First-principles data

According to r²SCAN molecular dynamics, the recoil ejection of AlF from the surface of fluorinated α-Al2O3(0001), with 5.1 terminal F and 5.1 bridging F per nm² (kick along the outward normal to the group AlF as a whole, which has 2 Al-O and 1 Al-F bonds to the surface and whose Al lies 1.61 Å below the highest atom, 1.37 nm² cell at 0 K, one trajectory after a recoil of 14.15 eV) has a maximum attractive force on the departing AlF of 7.45 eV/Å, a vertical displacement of AlF at maximum force of 0.940 angstrom, an angle of departure from the surface normal as the recoiling AlF comes clear of 18 deg, an in-plane centre-of-mass kinetic energy of the AlF group as it comes free of 0.20 eV, an internal kinetic energy of AlF at the moment of escape of 0.18 eV and an Ek(slab) when the AlF gets clear of the surface of 0.99 eV.